{"formula": "rhombohedral BiI3", "sg": "R-3", "case": "self-trapped hole (STH)", "xc": "r²SCAN+rVV10", "trapping energy [eV]": 0.25, "level above valence band [eV]": 1.31, "distortion energy [eV]": 1.06}
{"formula": "monoclinic Br7Cs2Ge2Rb", "sg": "C2/m", "case": "H_i defect", "xc": "r²SCAN+rVV10 with HSE06 band edges", "transition level above valence band (+1/0) [eV]": 0.41, "transition level below conduction band (+1/0) [eV]": 1.36, "transition level above valence band (0/-1) [eV]": 0.47, "transition level below conduction band (0/-1) [eV]": 1.30}
{"formula": "orthorhombic Lu2Mo3O12", "case": "Nb_Mo defect, site 8d at 0.14 0.39 0.38", "xc": "r²SCAN with HSE06 band edges", "transition level above valence band (+2/+1) [eV]": 1.13, "transition level below conduction band (+2/+1) [eV]": 4.35, "transition level above valence band (0/-1) [eV]": 2.03, "transition level below conduction band (0/-1) [eV]": 3.46}
{"formula": "tetragonal AuSi3Sr", "sg": "I4mm", "case": "(001) surface plane, top layer Au, then 2 Si", "xc": "r2SCAN", "work function [eV]": 4.58}
{"formula": "orthorhombic La2O5Ti", "sg": "Pnma", "case": "La_i defect, in the growth that favours it most", "xc": "r²SCAN with HSE06 band edges", "remark": "further charges may be stable", "formation energy with Fermi level at valence band top (charge +3) [eV]": -9.10, "formation energy with Fermi level at valence band top (charge +2) [eV]": -5.28, "formation energy with Fermi level at valence band top (charge +1) [eV]": -1.33}
{"formula": "γ′-GaNi3", "case": "(110) surface plane, top layer a half layer of Ni, then NiGa", "xc": "r2SCAN", "work function [eV]": 4.34}
{"formula": "zinc-blende TeZn", "case": "N_Te-V_Zn", "xc": "HSE06", "remark": "N_Te–v_Zn can rearrange into a lower defect", "net spin moment (charge 0) [μB]": 1, "net spin moment (charge -1) [μB]": 2, "net spin moment (charge -2) [μB]": 1, "net spin moment (charge -3) [μB]": 0}
{"formula": "orthorhombic Ag3MgZn4", "sg": "Immm", "case": "(011) surface plane, top layer a half layer of Zn, then Zn and Ag", "xc": "r2SCAN", "work function [eV]": 4.16}
{"formula": "AgScSe2", "sg": "P-3m1", "case": "Nd substituting for Ag", "xc": "r²SCAN with HSE06 band edges", "remark": "further charges may be stable; 4f levels left out", "transition level above valence band (+2/+1) [eV]": 1.46, "transition level below conduction band (+2/+1) [eV]": 0.06}
{"formula": "orthorhombic AuBaLaS2Se", "sg": "Cmcm", "case": "V_Au defect", "xc": "HSE06", "remark": "further charges may be stable", "transition level above valence band (0/-1) [eV]": 0.04, "transition level below conduction band (0/-1) [eV]": 2.39}
{"formula": "kyanite (Al2O5Si)", "sg": "P-1", "case": "Mg_Al defect, site 2i at 0.45 0.7 0.7", "xc": "DD-RSH-CAM", "remark": "further charges may be stable", "emission width at 300 K (electron capture at charge 0) [eV]": 0.95}
{"formula": "monoclinic AlSe3Y", "sg": "Pm", "case": "(10-2) surface plane, top layer a half layer of Se, then Al and, on the other side, top layer a half layer of Se, then Se and Al", "xc": "r²SCAN+rVV10", "mean surface energy [J/m²]": 0.54, "mean tensile surface stress averaged over directions [N/m]": 0.0}
{"formula": "orthorhombic ClO3PbV", "sg": "Pnma", "case": "(101) surface plane, top layer Cl, then Pb, Cl, O and Pb", "xc": "r²SCAN+rVV10", "surface energy [J/m²]": 0.51}
{"formula": "monoclinic S5Y6", "sg": "C2/m", "case": "(001) surface plane, top layer a half layer of S, then 3 Y", "xc": "r2SCAN", "surface energy [J/m²]": 1.19}
{"formula": "Mn0.5Sc0.5Pd", "sg": "P4/mmm", "case": "chemically disordered alloy", "xc": "r2SCAN", "energy of formation [eV per atom]": -0.69}
{"formula": "NpAl2", "sg": "Fd-3m", "case": "(110) surface, ending in NpAl over Al", "xc": "r2SCAN", "work function [eV]": 3.31}